Computed values

We ran LDA on Ti3IrGa5 (No. 189) and found that its calculated band gap is 0.00 eV. When AgHg2ScSe3S (No. 8) is calculated with HSE, the calculated smallest direct gap is 1.647 eV and the hole mass (harmonic mean over directions) is 0.659 m_e.